DFT results

crystal & space group & system & theory & remark & result \\
\hline
In2Al3Sb5 & Imm2 & - & PBEsol & - & lowest q = 0 optical phonon frequency ν_opt (minus sign if imaginary) 36.00 cm^-1 \\
GdP5 & P21/m & - & PBEsol & - & largest single-site spin moment (m_max) 6.970 Bohr magnetons \\
Hf6PdSb & Pm-3 & - & LDA & - & volume per atom 19.4 Å^3/atom \\
GaAlSb2 & I-42d & - & PET-OMAD-S+D3(BJ) (machine-learned potential) & - & shear modulus (VRH average) 28.19 GPa; E_Hill 72.20 GPa; elastic stiffness coefficient c11 79.38 GPa; elastic stiffness coefficient c12 42.54 GPa; elastic stiffness coefficient c13 42.54 GPa; elastic stiffness coefficient c33 79.44 GPa \\
Zr5Pb3Sb & P63/mcm & Mg_Pb, 1/12 substitution & PBEsol & - & energy of substitution 1.40 eV \\
Sr2Ru3O8 & C2/m & (110) surface, 10.8 Å film & HSE06 & doubtful: it includes the strain energy of another functional's geometry & E_surf 0.87 J/m² \\
NaAgCd2In2S6 & Pm & - & vdW-DF-C09 & - & calculated VBM–CBM gap 0.36 eV \\
Ca2GeSiN4 & I-4 & Ga_Si, 1/4 substitution & r2SCAN & - & total spin moment per cell 1 Bohr magnetons; largest single-site spin moment (m_max) 0.124 Bohr magnetons \\
Mg7In2Ga & P3m1 & neutral Va_Mg (next to 4 In and 6 Mg), 70-atom supercell & BEEF-vdW & - & near-Fermi-level density of states (DOS, window half-width ≈ 0.4 eV) 0.380 states/eV per atom \\
Y2FeCo3 & P63/mmc & - & PBEsol & - & volume per atom 14.9 Å^3/atom \\
YbGd2In3 & P-3m1 & - & PBEsol & - & largest single-site spin moment (m_max) 7.046 Bohr magnetons \\
SnGe2SeTe2 (0 1 0) & Cm & 4.2 Å slab & LDA & doubtful: it includes the strain energy of another functional's geometry & E_surf 0.33 J/m² \\
CoPd3PtNi4 & Fmm2 & - & EAM (force field) & - & bulk elastic modulus 180 GPa \\
ScHf2Si2 & P4/mbm & (100) surface, 3.5 Å film & r2SCAN+SOC & - & workfunction 3.55 eV \\
CaMnRuSi2 (1 0 0) & I-4m2 & 4.0 Å slab & PBEsol & - & E_surf 1.86 J/m² \\
CsTlTe (11-20) & P3m1 & 12.4 Å slab & r2SCAN & - & calculated VBM–CBM gap 1.24 eV \\
NiO2 (nickel(IV) oxide) & - & F_O in a sheet, 1/24 substitution & r2SCAN+rVV10 & - & total spin moment per cell 1 Bohr magnetons \\
La2PtSe & R-3m & - & r2SCAN & - & volume per atom 28.7 Å^3/atom \\
Ga2B3N5 & Cm & Sn_Ga (site 1 of 2), 1/6 substitution & HSE06 & - & calculated widest band gap in the vicinity of the Fermi level 3.052 eV; calculated electronic gap between occupied and empty levels 0.000 eV \\
orthorhombic LaTiO3 & Pnma & - & rev-vdW-DF2 & - & near-Fermi-level density of states (DOS, window half-width ≈ 0.4 eV) 0.459 states/eV per atom \\
SrTcO3 (1 0 0) & C2/m & 18.2 Å slab & HSE06 & - & calculated VBM–CBM gap 1.53 eV \\
SrLa4Te5 (1 0 0) & I4/mmm & 4.5 Å slab & HSE06 & doubtful: it includes the strain energy of another functional's geometry & E_surf 0.68 J/m² \\
SrTaIr (1 0 0) & P4/nmm & 11.3 Å slab & PBEsol & - & workfunction 3.26 eV \\
Ca2Ga3Al (0 1 0) & Cm & 4.5 Å slab & HSE06 & doubtful: it includes the strain energy of another functional's geometry & E_surf 0.94 J/m² \\